Computed values

DFT-r2SCAN gives alpha-silver aluminum oxide (pressurized to 12 GPa) a VRH shear modulus G of 59.40 GPa, a Hill-averaged Young's modulus of 164.0 GPa, an elastic stiffness constant C11 of 399.7 GPa, an elastic stiffness constant C12 of 123.7 GPa and an elastic stiffness constant C13 of 102.4 GPa.
PET-MAD-S 1.6 (machine-learned potential) gives Y3CuAl5 [P-62m, hexagonal] a VRH shear modulus G of 50.92 GPa, a Hill-averaged Young's modulus of 123.6 GPa, an elastic stiffness constant C11 of 126.7 GPa, an elastic stiffness constant C12 of 41.88 GPa, an elastic stiffness constant C13 of 47.92 GPa and an elastic stiffness constant C33 of 117.3 GPa.
DFT-PBEsol gives BaSrCd4N4 [C2/m, monoclinic] (remark: doubtful: it relaxed to a cell whose proportions differ from the given one's by over 8%) a VRH shear modulus G of 51.62 GPa, a Hill-averaged Young's modulus of 131.3 GPa, a highest zone-center phonon frequency of the computed cell of 451.5 cm⁻¹, an E_mix (ref. SrCd2N2 and BaCd2N2, both P-3m1) of 9.636 meV atom⁻¹, a Hill-averaged Poisson ratio of 0.272 and a longitudinal sound velocity v_l (polycrystalline) of 4.777 km s⁻¹.
PET-MAD-S 1.6 (machine-learned potential) predicts that V2WGe2Si4 [C222, orthorhombic] has a VRH shear modulus G of 144.4 GPa, a Hill-averaged Young's modulus of 340.0 GPa, a Hill-averaged Poisson ratio of 0.177, a longitudinal sound velocity v_l (polycrystalline) of 6.996 km s⁻¹, a v_t (polycrystal) of 4.383 km s⁻¹ and a θ_D^el of 606.1 K.
PET-OMat-S (machine-learned potential) gives CoPdAs [F-43m, cubic] a VRH shear modulus G of 26.47 GPa, a Hill-averaged Young's modulus of 74.58 GPa, an elastic stiffness constant C11 of 163.3 GPa, an elastic stiffness constant C12 of 122.8 GPa, an elastic stiffness constant C44 of 31.63 GPa and a Hill-averaged Poisson ratio of 0.409.
DFT-PBEsol gives In4Ga2P5As [P3m1] a VRH shear modulus G of 34.80 GPa, a Hill-averaged Young's modulus of 89.19 GPa, an elastic stiffness constant C11 of 118.2 GPa, an elastic stiffness constant C12 of 44.25 GPa, an elastic stiffness constant C13 of 38.11 GPa and an elastic stiffness constant C33 of 134.8 GPa.
MACE-MPA-0 (machine-learned potential) gives Ga7PBi6 [I-4m2, tetragonal] a VRH shear modulus G of 16.77 GPa, a Hill-averaged Young's modulus of 44.77 GPa, an elastic stiffness constant C11 of 68.56 GPa, an elastic stiffness constant C12 of 26.93 GPa, an elastic stiffness constant C13 of 38.92 GPa and an elastic stiffness constant C33 of 59.73 GPa.
DFT-PBEsol gives Cs2YScS4 [P-3m1, trigonal] a VRH shear modulus G of 28.48 GPa, a Hill-averaged Young's modulus of 71.31 GPa, an elastic stiffness constant C11 of 82.85 GPa, an elastic stiffness constant C12 of 28.91 GPa and an elastic stiffness constant C13 of 27.20 GPa.
PET-OMAD-S (machine-learned potential) gives YHfAu4 [P4/mmm, tetragonal] a VRH shear modulus G of 45.53 GPa, a Hill-averaged Young's modulus of 122.6 GPa, an elastic stiffness constant C11 of 156.6 GPa, an elastic stiffness constant C12 of 128.4 GPa, an elastic stiffness constant C13 of 99.99 GPa and an elastic stiffness constant C33 of 233.7 GPa.
MACE-MPA-0+D3(BJ) (machine-learned potential) gives CdAlBiS [R3m, rhombohedral] a VRH shear modulus G of 14.76 GPa, a Hill-averaged Young's modulus of 40.73 GPa, an elastic stiffness constant C11 of 70.59 GPa, an elastic stiffness constant C12 of 43.87 GPa, an elastic stiffness constant C13 of 44.13 GPa and an elastic stiffness constant C33 of 112.2 GPa.
rVV10 predicts that LaGaO2S [P4mm] has a VRH shear modulus G of 43.28 GPa, a Hill-averaged Young's modulus of 112.3 GPa, an elastic stiffness constant C11 of 157.6 GPa, an elastic stiffness constant C12 of 91.08 GPa and an elastic stiffness constant C13 of 54.95 GPa.
PET-OMAD-S (machine-learned potential) gives wurtzite magnesium sulphide (starting from the wurtzite structure) a VRH shear modulus G of 15.41 GPa, a Hill-averaged Young's modulus of 42.33 GPa, an energy difference ΔE with respect to the P42/mnm phase of -29.14 meV atom⁻¹, a Hill-averaged Poisson ratio of 0.373, a longitudinal sound velocity v_l (polycrystalline) of 6.058 km s⁻¹ and a v_t (polycrystal) of 2.724 km s⁻¹.
PET-OMAD-S (machine-learned potential) predicts that Cs2ZrBr6 (cesium hexabromozirconate) [P-3m1, trigonal] has a VRH shear modulus G of 5.82 GPa, a Hill-averaged Young's modulus of 14.94 GPa, an elastic stiffness constant C11 of 27.42 GPa, an elastic stiffness constant C12 of 9.14 GPa, an elastic stiffness constant C13 of 4.01 GPa and an elastic stiffness constant C33 of 18.17 GPa.
MACE-MPA-0 (machine-learned potential) gives Zr4AsO2S [P-6m2, hexagonal] a VRH shear modulus G of 57.74 GPa, a Hill-averaged Young's modulus of 154.9 GPa, an elastic stiffness constant C11 of 221.5 GPa, an elastic stiffness constant C12 of 130.7 GPa, an elastic stiffness constant C13 of 136.8 GPa and an elastic stiffness constant C33 of 215.8 GPa.
PET-MAD-S 1.6 (machine-learned potential) predicts that ZrTiMo2Si4 [Pm, monoclinic] (remark: doubtful: it relaxed to a cell whose proportions differ from the given one's by over 8%) has a VRH shear modulus G of 99.13 GPa, a Hill-averaged Young's modulus of 249.8 GPa, a Hill-averaged Poisson ratio of 0.260, a longitudinal sound velocity v_l (polycrystalline) of 7.053 km s⁻¹, a v_t (polycrystal) of 4.019 km s⁻¹ and a θ_D^el of 539.3 K.
PET-OMAD-S (machine-learned potential) gives Ba2PdCuSb2 [P-6m2] a VRH shear modulus G of 22.20 GPa, a Hill-averaged Young's modulus of 58.02 GPa, an elastic stiffness constant C11 of 92.38 GPa, an elastic stiffness constant C12 of 53.84 GPa, an elastic stiffness constant C13 of 27.63 GPa and an elastic stiffness constant C33 of 65.00 GPa.
PET-OMat-S (machine-learned potential) predicts that KPN2 [Fd-3m, cubic] has a VRH shear modulus G of 100.9 GPa, a Hill-averaged Young's modulus of 252.1 GPa, an elastic stiffness constant C11 of 241.9 GPa, an elastic stiffness constant C12 of 130.7 GPa, an elastic stiffness constant C44 of 150.3 GPa and a Hill-averaged Poisson ratio of 0.249.
DFT-PBEsol predicts that wolframite-type magnesium molybdate [P2/c, monoclinic] has a VRH shear modulus G of 38.40 GPa, a Hill-averaged Young's modulus of 105.4 GPa, a Hill-averaged Poisson ratio of 0.372, a longitudinal sound velocity v_l (polycrystalline) of 6.336 km s⁻¹ and a v_t (polycrystal) of 2.860 km s⁻¹.
PET-MAD-S 1.6+D3(BJ) (machine-learned potential) predicts that SrThBr6 [C2/m] has a VRH shear modulus G of 7.65 GPa, a Hill-averaged Young's modulus of 19.52 GPa and a Hill-averaged Poisson ratio of 0.276.
DFT-PBEsol gives BeCd2STe2 [P63mc, hexagonal] a VRH shear modulus G of 18.06 GPa, a Hill-averaged Young's modulus of 48.44 GPa, an elastic stiffness constant C11 of 71.80 GPa, an elastic stiffness constant C12 of 35.08 GPa and an elastic stiffness constant C13 of 35.20 GPa.
MACE-MPA-0 (machine-learned potential) gives RhCd2 [P4/mmm, tetragonal] a VRH shear modulus G of 34.36 GPa, a Hill-averaged Young's modulus of 88.50 GPa, a highest zone-center phonon frequency of the computed cell of 196.2 cm⁻¹, a Hill-averaged Poisson ratio of 0.288, a longitudinal sound velocity v_l (polycrystalline) of 3.735 km s⁻¹ and a v_t (polycrystal) of 2.038 km s⁻¹.
MACE-MPA-0+D3(BJ) (machine-learned potential) gives InAlGa2Se6 [Cm] a VRH shear modulus G of 20.86 GPa, a Hill-averaged Young's modulus of 55.57 GPa, a Hill-averaged Poisson ratio of 0.332, a longitudinal sound velocity v_l (polycrystalline) of 3.943 km s⁻¹, a v_t (polycrystal) of 1.976 km s⁻¹ and a θ_D^el of 230.5 K.
DFT-PBEsol gives Cs4Mg2Zn2As3P [Fmm2] a VRH shear modulus G of 16.10 GPa, a Hill-averaged Young's modulus of 37.79 GPa, a Hill-averaged Poisson ratio of 0.173, a longitudinal sound velocity v_l (polycrystalline) of 2.934 km s⁻¹ and a v_t (polycrystal) of 1.844 km s⁻¹.
PET-OMat-S (machine-learned potential) gives Rh2CuAl [P4/mmm, tetragonal] a VRH shear modulus G of 76.98 GPa, a Hill-averaged Young's modulus of 203.2 GPa, a Hill-averaged Poisson ratio of 0.320, a longitudinal sound velocity v_l (polycrystalline) of 5.593 km s⁻¹, a v_t (polycrystal) of 2.879 km s⁻¹ and a θ_D^el of 405.7 K.
SevenNet-l3i5 (machine-learned potential) gives Ru6Zn4SiGe [C2/m, monoclinic] a VRH shear modulus G of 50.41 GPa, a Hill-averaged Young's modulus of 139.1 GPa, a highest zone-center phonon frequency of the computed cell of 282.5 cm⁻¹, an E_mix (ref. Ru3Zn2Si and Ru3Zn2Ge, both Cmmm) of 0.929 meV atom⁻¹, a Hill-averaged Poisson ratio of 0.380 and a longitudinal sound velocity v_l (polycrystalline) of 5.191 km s⁻¹.
PET-OMAD-S (machine-learned potential) gives BeMgSi2As4 [I-42m, tetragonal] a VRH shear modulus G of 36.20 GPa, a Hill-averaged Young's modulus of 92.47 GPa, an elastic stiffness constant C11 of 102.1 GPa, an elastic stiffness constant C12 of 51.12 GPa, an elastic stiffness constant C13 of 53.13 GPa and an elastic stiffness constant C33 of 103.6 GPa.
PET-OMat-S (machine-learned potential) predicts that Cd2Zn2SeTe3 [P3m1, trigonal] has a VRH shear modulus G of 16.48 GPa, a Hill-averaged Young's modulus of 43.32 GPa, an elastic stiffness constant C11 of 58.67 GPa, an elastic stiffness constant C12 of 30.38 GPa, an elastic stiffness constant C13 of 23.59 GPa and an elastic stiffness constant C33 of 78.17 GPa.
PET-OMAD-S (machine-learned potential) predicts that ordered Hf0.5Zr0.5O2 [P2/c, monoclinic] has a VRH shear modulus G of 20.84 GPa, a Hill-averaged Young's modulus of 60.18 GPa, a Hill-averaged Poisson ratio of 0.444, a longitudinal sound velocity v_l (polycrystalline) of 5.586 km s⁻¹, a v_t (polycrystal) of 1.776 km s⁻¹ and a θ_D^el of 249.9 K.
PET-OMat-S (machine-learned potential) predicts that BaCaBiBr [R-3m, rhombohedral] has a VRH shear modulus G of 11.99 GPa, a Hill-averaged Young's modulus of 31.03 GPa, an elastic stiffness constant C11 of 41.10 GPa, an elastic stiffness constant C12 of 21.07 GPa, an elastic stiffness constant C13 of 17.46 GPa and an elastic stiffness constant C33 of 33.43 GPa.
PET-OMAD-S (machine-learned potential) predicts that Al5N2As2Sb [R3m, rhombohedral] has a VRH shear modulus G of 27.12 GPa, a Hill-averaged Young's modulus of 72.95 GPa, an elastic stiffness constant C11 of 100.0 GPa, an elastic stiffness constant C12 of 55.25 GPa, an elastic stiffness constant C13 of 60.83 GPa and an elastic stiffness constant C33 of 178.7 GPa.
PET-OMat-S (machine-learned potential) predicts that Ga2AlAs3 [P31m] has a VRH shear modulus G of 38.84 GPa, a Hill-averaged Young's modulus of 96.30 GPa, an elastic stiffness constant C11 of 117.8 GPa, an elastic stiffness constant C12 of 40.96 GPa, an elastic stiffness constant C13 of 25.25 GPa and an elastic stiffness constant C33 of 136.1 GPa.
PET-OMat-S (machine-learned potential) gives Cs2LiInCl6 [P-3m1, trigonal] a VRH shear modulus G of 4.44 GPa, a Hill-averaged Young's modulus of 11.77 GPa, an elastic stiffness constant C11 of 22.86 GPa, an elastic stiffness constant C12 of 7.22 GPa, an elastic stiffness constant C13 of 2.72 GPa and an elastic stiffness constant C33 of 31.28 GPa.